{"compound": "hydroxylated α-cristobalite SiO2(101) with 4.9 single silanols per nm²", "system": "reaction Hf-O-H* + SiH(NMe2)3 → Hf-O-SiH(NMe2)2* + HNMe2 (next cycle's ligand exchange; following O-H* + HfCl4 → O-HfCl3* + HCl and then O-HfCl3* + H2O → O-HfCl2(OH)* + HCl and then O-HfCl2(OH)* + H2O → O-HfCl(OH)2* + HCl and then O-HfCl(OH)2* + H2O → O-Hf(OH)3* + HCl; the grafted Hf is bonded to one O and one OH of the surface), 1.63 nm² slab cell", "method": "ωB97M-V//r2SCAN+rVV10", "remark": "r2SCAN+rVV10 missed its lab check on barriers", "energy barrier from a local minimum to a saddle point, largest along the path [eV]": 0.60, "relative energy of the transition state (zero = separated reactants) [eV]": -0.52, "back-reaction barrier (largest minimum-to-saddle climb) [eV]": 1.26}
{"compound": "amorphous In-Ga-Zn-O (In:Ga:Zn = 4:2:3)", "system": "O atom (bonded to 1 In, 1 Ga and 1 Zn; 2.75 Å from the defect) at an O vacancy with one H 3.5 Å away (charge -1; as H on metal; the missing O was bonded to 3 In and 1 Zn; the metals nearest to the vacant site are In at 1.9 Å, In at 2.2 Å, In at 2.2 Å, In at 2.4 Å and Zn at 2.9 Å)", "method": "DFT (r2SCAN)", "remark": "not checked against measurements; a learned potential made the glass; it may ionize in a larger cell; metals trap two of the electrons, and in HSE06 such forms are almost never as stable as charge +1; without the cell's charged background, about 0.2 eV higher per unit of positive charge; with the core hole its sign may differ", "initial-state O 1s core-level shift (CLS) from the mean O binding energy in the defect-free film [eV]": 0.09, "O 1s BE shift (initial state only, same atom, defective minus pristine) [eV]": 0.44}
{"compound": "an extra Br atom in amorphous Ti37Al27C36", "system": "mean over cells, without zero-point energy", "method": "RPBE on rescaled r2SCAN geometries", "remark": "not checked against measurements; the chain of hops may not join up in DFT; for H in metallic glasses such barriers are mostly above the measured ones; a learned potential made the glass", "permeation activation energy E_P per atom with respect to Br2 gas [eV]": 3.42}
{"compound": "NaCl", "space_group": "#225", "system": "shear plane (110), shear direction [1-10], remaining stresses zero", "method": "DFT (r2SCAN)", "remark": "past the first instability in r2SCAN; on a coarse k-mesh that may miss the band edges", "E_g at σ_max(r2SCAN) [eV]": 5.63}
{"compound": "the aqueous cleavage of the Si-N bond of Si(NH2)2(OH)-NHSiH3 (a cluster model of silicon nitride) by F⁻", "system": "6 further explicit waters, etchant at 1 mol/L, associative path", "method": "r2SCAN-D4/SMD//B3LYP-D4", "remark": "this method missed its lab check; in ωB97M-V/SMD it lies below a neighboring minimum, so is no barrier from that side", "ΔG(TS3, Si–N cleavage + H transfer) vs. separated reactants at 25 °C [kJ mol⁻¹]": 28.0}
{"compound": "gaseous Fe(OAc)3", "system": "name: tris(acetato)iron", "method": "ωB97M-V//ωB97X-D3(BJ)", "Fe 3d weight in the excess-electron MO of the relaxed anion [%]": 96, "r_rms of the extra electron's orbital in the relaxed anion [Å]": 0.9}
{"compound": "wurtzite AlN with 8.33% Zn and 8.33% Hf on the cation sublattice", "system": "Al40Zn4Hf4N48 SQS (one configuration), (0001) film strained biaxially by +2%, homogeneous +P to -P or reverse switching through the layered hexagonal structure", "method": "DFT-PBEsol", "remark": "the same calculation in r2SCAN+rVV10 missed its lab check; real films switch at far lower fields", "intrinsic switching field from the maximum slope of the energy path, forward [MV/cm]": 20.1, "intrinsic coercive field for backward switching, from the steepest slope of the energy path [MV/cm]": 20.2}
{"compound": "the reaction Ir(CH2CHCHCH2)(Cp)* + O* → Ir(CH2CHCCH2)(Cp)* + OH* on Ir(211) precovered with 7.7 O per nm²", "system": "1.82 nm² cell", "method": "harmonic transition-state theory on r2SCAN+rVV10//rev-vdW-DF2", "remark": "the same calculation in rev-vdW-DF2 missed its lab check on clean surfaces' barriers; may be too fast, as any rise to the separated fragments isn't counted", "log10 of the forward rate coefficient in s⁻¹ per surface site at 200 °C, for unit coverages of the reactants": 2.3, "log10 of the forward rate coefficient in s⁻¹ per surface site at 300 °C, for unit coverages of the reactants": 4.3, "log10 of the forward rate coefficient in s⁻¹ per surface site at 400 °C, for unit coverages of the reactants": 5.7}
{"compound": "gaseous ScCl3(CO)", "system": "name: carbonyltrichloroscandium", "method": "binary-encounter-Bethe (BEB) theory on G0W0 levels//ωB97X-D3(BJ)", "remark": "not checked against measurements", "ionization rate constant K_iz for Maxwellian electrons at T_e = 2 eV [m³/s]": 2.9e-16, "ionization rate constant K_iz for Maxwellian electrons at T_e = 3 eV [m³/s]": 2.9e-15, "ionization rate constant K_iz for Maxwellian electrons at T_e = 5 eV [m³/s]": 2.1e-14, "ionization rate constant K_iz for Maxwellian electrons at T_e = 10 eV [m³/s]": 1.1e-13}
{"compound": "amorphous InGaZnO4 surface carrying 6.9 × 10¹⁴ OH/cm²", "system": "band of the W-F stretch of F bonded to W (the higher in wavenumber of 2 such; one mode per cell) at the reacting site after the step O-H* + O-WF5* → (O)2WF4* + HF (earlier: WF6 binds at O-H and loses F as HF), lateral cell size 1.2 nm²", "method": "DFT-PBEsol", "remark": "such values missed their lab check in r2SCAN+rVV10; one small patch, and a learned potential made the glass; the product may have lower forms", "harmonic vibrational wavenumber ν̃ [cm^-1]": 679}
{"compound": "ligand-loss step Ti(cyclo[CCHCHCHCH])(ad) → cyclo[CCHCHCHCH](ad) + Ti(ad) on the N/Ti-terminated (100) facet of TiN", "method": "r2SCAN+rVV10//rev-vdW-DF2", "remark": "the same calculation in rev-vdW-DF2 missed its lab check", "reaction barrier measured from the adsorbed reactant [eV]": 3.20}
{"compound": "Ru", "space_group": "#194", "system": "random distribution of Zn on the Ru sublattice, concentration of 12.0 per 100 host sites", "method": "DFT-PBEsol", "RMS atomic displacement from lattice sites [Å]": 0.04, "maximum principal strain across cells, referenced to the volume-matched perfect crystal, with an uncertainty of up to 2 percentage points [%]": 0.6}
{"compound": "zircon-type HfSiO4", "system": "(F_{O}–H_{i}) defect complex, charge +1, spin 1/2, about C1 symmetry, nucleus: F with 1 Si at 1.70 Å and 2 Hf at 2.28 to 2.60 Å, part of the defect, 2.01 Å from the atom with the most spin", "method": "r2SCAN on HSE06 geometries", "remark": "this charge is never the stable one", "net unpaired spin inside the atomic Voronoi polyhedron [electrons]": 0.058}
{"compound": "Si on C's site near the interface of nitrided SiO2 on the polar faces of 4H-SiC", "system": "0.7 Å into the 4H-SiC from interface 1, the Si face, (0001), of 4H-SiC against nitrided SiO2, at a site bonded to 4 Si", "method": "hybrid DFT (HSE06)", "remark": "one site in one model; includes a wider rearrangement of the stack; this method missed its lab check", "E_opt(+2 → +1) above E_V of 4H-SiC [eV]": 1.04, "E_rel (q: +2 → +1, after the vertical transition) [eV]": 1.02, "offset ΔQ of the potential energy minima in the configuration coordinate diagram, +2/+1 [amu^½ Å]": 3.2}
{"compound": "the aqueous cleavage of the Si-H bond of Si(OSiH3)2(SiH3)-H (a cluster model of silicon's native oxide) by water (helped by H3PO4)", "system": "3 further explicit waters, etchant at 1 mol/L, associative path", "method": "ωB97M-V/SMD//B3LYP-D4", "remark": "this method missed its lab check", "electronic energy of the reactant complex relative to the isolated reactants [kJ mol⁻¹]": -33.8, "electronic energy change from the isolated reactants to the first TS (silicon–oxygen bond formation and 2 hydrogen transfers) [kJ mol⁻¹]": 29.8, "electronic energy ΔE of the addition intermediate referenced to the free reactants [kJ mol⁻¹]": 14.6, "TS2 electronic energy referenced to the free reactants (Si-H bond-breaking and H-transfer step) [kJ mol⁻¹]": 39.7, "product complex (PC) electronic energy relative to infinitely separated reactants [kJ mol⁻¹]": -100.0}
{"compound": "gallium zinc oxide (amorphous, 1 Ga per 2 Zn)", "system": "Zn atom (bonded to 4 O at 1.91 to 2.01 Å), quenched structure 3, no defects", "method": "LAK on r2SCAN geometries", "remark": "such values missed their lab check; a learned potential made the glass", "C_Q(⁶⁷Zn) [MHz]": 13.3}
{"compound": "CrF3(01-12) (5-fold-coordinated site)", "system": "reaction Cr* + 3 F* + 2 Hhfac(g) → Cr vacancy + CrF(hfac)2(g) + 2 HF(g) at a top Cr atom (originally bonded to 5 F), lateral cell area of 1.27 nm²", "method": "rev-vdW-DF2//r2SCAN+rVV10", "remark": "r2SCAN+rVV10 missed its lab check on which materials etch; includes a rearrangement of the surface; its electronic state is in doubt", "total reaction energy per atom removed [eV]": 3.62}
{"compound": "dissociation of adsorbed Hf(CH2)(CH3) to adsorbed Hf(CH3) and CH2 on Si-terminated HfSi(210) (lattice constants b < c < a)", "method": "rev-vdW-DF2", "remark": "this method puts whole depositions too far uphill", "ΔE_rxn (species adsorbed separately) [eV]": 0.42}
{"compound": "gallium zinc oxide (amorphous, 2 Ga per 1 Zn)", "system": "O atom (bonded to 2 Ga and 2 Zn at 1.88 to 2.16 Å), quenched structure 5, no defects", "method": "LAK on r2SCAN geometries", "remark": "such values missed their lab check; a learned potential made the glass", "C_Q(¹⁷O) [MHz]": 3.41}
{"compound": "MoO2F2(g) + (CH3)3CNH2(g) → MoO2((CH3)3CNH)F(g) + HF(g)", "method": "PW6B95-D3(BJ)//ωB97X-D3(BJ)", "remark": "the same calculation in ωB97M-V missed its lab check on transition metals' reaction enthalpies", "enthalpy change of the reaction at 298 K [kJ mol⁻¹]": 15.6}
{"compound": "SiH2(NEt2)2 adsorbed on fluorinated bixbyite In2O3(111), with 3.4 bridging F per nm²", "system": "coverage 0.56 × 10¹⁴ cm⁻², molecular state", "method": "RPBE-D3//r2SCAN+rVV10", "remark": "not checked against measurements; at best metastable, as a reacted form is lower in r2SCAN+rVV10; a bond of the surface opens", "electronic adsorption energy ΔE_ads, exothermic negative [eV]": -1.28}
{"compound": "GaN", "system": "(Si_{Ga}–N_{i}) defect complex, most stable geometry for each charge state", "method": "DD-r2SCAN", "remark": "not checked against measurements", "V_rel (q = +1, E_F = VBM) [Å³]": 7.2, "V_rel (q = +1, E_F = CBM) [Å³]": 13.2, "linear strain dependence of the formation energy under in-plane biaxial tension on (001), defect charge +1, Fermi level pinned at the valence band edge [meV/%]": -122, "minimum ∂E_form/∂ε over orientations, uniaxial tension along [100] with lateral relaxation, charge state +1, Fermi level at E_v [meV/%]": -67, "upper limit over orientations of the formation energy vs. tensile strain slope, uniaxial stress along [100], charge +1, Fermi energy at the valence band edge [meV/%]": 12}
{"compound": "GaAs", "system": "(Si_{As}–Te_{As}) defect complex, charge 0, Cs symmetry, local vibrational mode: the highest of 3", "method": "DFT (r2SCAN)", "Δω_harm (²⁸Si→³⁰Si at defect Si) [cm^-1]": -10.8}
{"compound": "GaAlAs2:Si (P-4m2, 12.5% of Al sites, [Si] = 1.4×10²¹ cm⁻³)", "system": "ordered alloy supercell, periodic charge-neutral doping, pristine r2SCAN lattice constants, SOC not included", "method": "LAK on r2SCAN geometries", "remark": "the same calculation in HSE06 missed its lab check; the sampled k-points may miss some valleys", "Fermi level position above the VBM [eV]": 2.226, "upward shift of the absorption onset energy [eV]": 0.292, "conduction-electron optical mass m_opt [m_e]": 0.395, "unscreened plasma energy ħω_p [eV]": 2.19}
{"compound": "reaction H2* + F* → HF* + H* on Al-terminated D023-ZrAl3(110)", "method": "rev-vdW-DF2", "remark": "not checked against measurements", "ΔE_rxn (species adsorbed separately) [eV]": 1.38}
{"compound": "N diffusion into the Rh(100) surface", "system": "adsorbed nitrogen at 10.4 atoms per nm² (6 per cell), only the most loosely bound atom leaving the adlayer, from its most favorable surface site to its most favorable site at most 2.15 Å below the surface", "method": "r2SCAN+rVV10 on rescaled rev-vdW-DF2 geometries", "remark": "not checked against measurements; metastable, as a structure with two adatoms bonded lies lower; a lower route may have been missed", "overall activation energy (no ZPE) [eV]": 0.71}
{"compound": "Zn2SnO4 (P4122) with Si on 12.5% of the Sn sites (1.5×10²¹ cm⁻³)", "system": "periodic array of neutral dopants, at the undoped r2SCAN lattice, no spin-orbit coupling", "method": "DFT (r2SCAN)", "remark": "not checked against measurements", "ratio of doped to pristine conduction band velocity where E_F would lie with one electron per dopant, corrected for the array's zone folding": 0.99, "spectral weight retained by the unfolded CB at the energy that one electron per dopant would fill it to [%]": 97, "proportion of conduction-band wavefunction weight on Si sites at E_F assuming one electron per dopant [%]": 0.6, "CB weight on replaced host atom (undoped, at E_F for n = N_dopant) [%]": 2.7}
{"compound": "the aqueous cleavage of the B-O bond of B(OH)2-OSi(OH)3 (a cluster model of borosilicate glass) by HF", "system": "2 further explicit waters, etchant at 1 mol/L, an alternative to the lowest path found, associative path", "method": "DLPNO-CCSD(T)/CBS//B3LYP-D4 plus ωB97M-V/SMD solvation", "remark": "this method missed its lab check", "Gibbs free energy barrier at 25 °C (largest rise from the reactants or any preceding minimum) [kJ mol⁻¹]": 70.4}
{"compound": "an intermediate of the gas-phase ligand exchange Ta(CH3)2Cl3 + Al(CH3)3 → Ta(CH3)3Cl2 + Al(CH3)2Cl", "system": "singlet, with both the old and the new bonds", "method": "ωB97X-D3(BJ)", "scissile Ta–Cl bond distance [Å]": 2.66, "Ta-Cl MBO (bond broken on reaction)": 0.45, "scissile Al–C bond distance [Å]": 2.15, "Al-C MBO (bond broken on reaction)": 0.50, "separation of the tantalum and carbon atoms between which the reaction forms a bond [Å]": 2.37, "Mayer bond index of the Ta-C bond that the reaction creates": 0.69}
{"compound": "breakdown of Ni(CO)4 already adsorbed on Al/Ni-terminated NiAl(110) into Ni(CO)3* and CO*", "method": "r2SCAN+rVV10//rev-vdW-DF2", "remark": "the same calculation in rev-vdW-DF2 missed its lab check; no saddle was found on the path", "E_a along the proposed path (from the adsorbed reactant) [eV]": 0.00, "E_a,app along the proposed path (gas-phase reactant as reference) [eV]": -2.12}
{"compound": "Nb in place of one Cu atom 5.4 Å below the Cu(100) surface", "method": "RPBE on rescaled rev-vdW-DF2 geometries", "remark": "the same calculation in rev-vdW-DF2 missed its lab check on pure metals", "E_sub (Nb replacing Cu, solid Nb and Cu as references) [eV]": 1.07}
{"compound": "vacant O site near the interface between SiO2 and relaxed Si0.25Ge0.75(001)", "system": "0.1 Å into the Si0.25Ge0.75 from interface 1, total charge 0, reaction: Si-Si + HF → Si-F + H-Si", "method": "r2SCAN+rVV10 + transition-state theory with a kT/h prefactor", "remark": "one path at one site in one model; an end point may not be fully relaxed; the path dips below its start; not checked against measurements", "lg(k_f/s⁻¹), ZPE-corrected, at 125 °C": -7.1, "lg(k_f/s⁻¹), ZPE-corrected, at 400 °C": 1.3}